[DFT (PBE)] KMgHBr₂ (space group No. 47), on the lattice of RbMgHBr2: computed energy gap = 3.96 eV
[B3LYP] Si₂GeO₆ (space group No. 5), +2.4% biaxial strain in the (001) plane: computed energy gap = 6.95 eV
[DFT (PBEsol)] CdTiPAs (space group R3m), -2% biaxial strain in the (0001) plane: computed energy gap = 0.49 eV
[BLYP] AlGaN₂ (space group No. 156): computed energy gap = 2.60 eV